Crystal  Symmetry  System  Method  Remark  Result
the gas-phase dissociation TiH(iPr)3 → TiH(iPr)2 + iPr  -  -  B2GP-PLYP-D3(BJ)//ωB97X-D3(BJ)  not checked against measurements  bond dissociation energy at 0 K 2.51 eV
N interface diffusion at the Ir(111) ∥ TaN(0001) CSL interface (WC-type TaN, Ta termination)  -  16:13 surface unit cells, twist angle 13.9°, in-plane strain in TaN of 2.7% and 2.7%  RPBE  the same calculation in r2SCAN missed its lab check; an idealized interface  energy of the substitutional N above the most stable state of N there 0.88 eV; energy of the interstitial N above the most stable state of N there 0.00 eV
N vacancy with added Cl near the Si3N4/Si(001) interface  -  located in Si, interface 1 at a distance of 0.1 Å  HISS  one site in one model; one charge is only metastable; the defect moves or rebonds away from this site; includes a wider rearrangement of the stack; the same calculation in HSE06 missed its lab check  transition level above valence band of Si (0/-1) 2.46 eV; transition level above valence band of Si (0/-2) 2.18 eV
short-circuited SrVO3(001)/Hf0.5Zr0.5O2(001)/SrVO3(001) capacitor with a polar Pca2_1 film and VO2-terminated electrodes  -  8 cation planes thick, ordered alloy, cubic perovskite SrVO3 strained to fit the film, abrupt single-domain model, polarization counted from cubic fluorite  PBEsol on r2SCAN+rVV10 geometries  not checked against measurements; the electrode is strained by up to 6.8%; an electrode reconstructed; sensitive to spin  out-of-plane electric field in the film (negative if it opposes the polarization) 2.0 MV/cm
amorphous InGaZnO_x (In/Ga/Zn molar ratio 2/1/3)  -  O atom (bonded to 2 In, 1 Ga and 1 Zn at 1.84 to 2.20 Å), pristine, quenched model 3  r2SCAN with semicore states  such values missed their lab check; a learned potential made the glass  quadrupole coupling C_Q of ¹⁷O -1.72 MHz
alpha-quartz O2Si  No. 154  (Hf_Si–Sn_Si) defect complex, charge -1, spin 1/2, about C1 symmetry, nucleus: O with 1 Hf at 1.87 Å and 1 Sn at 1.99 Å, 1.99 Å from the atom with the most spin  DD-PBE0 on HSE06 geometries  a lower, rearranged state exists  isotropic ¹⁷O hyperfine coupling a -11.0 MHz; axial ¹⁷O hyperfine coupling b (A∥ = a + 2b) -1.92 MHz; quadrupole coupling eQVzz/h of ¹⁷O -3.00 MHz; net spin on the atom (in its Voronoi cell) 0.009 electrons
Al2O3(1-102) (α phase, clean surface)  -  ordered monolayer of the sulfonic acid C18H38O3S (R-SO3H → RSO3* + H*, R = octadecyl, H* on a surface anion), Γ = 2.74 molecules nm⁻², 2/cell  rev-vdW-DF2  this kind of calculation missed its lab check; such tilts were far too large  mean tilt of the tails from the surface normal 61 degrees
(110) surface of MgF2  -  ligand transfer F* + SnCl4 → Cl* + SnFCl3, which hands Cl to a top Mg atom (originally bonded to 5 F), A = 1.58 nm² per surface cell  rev-vdW-DF2//r2SCAN+rVV10  r2SCAN+rVV10 missed its lab check on barriers; a higher saddle may lie on the way; a lower path may exist; the saddle may be that of another motion  activation barrier (from the adsorbed state) 0.67 eV; transition-state energy (relative to the separated reactants) -0.29 eV; reverse barrier (from the adsorbed products) 0.17 eV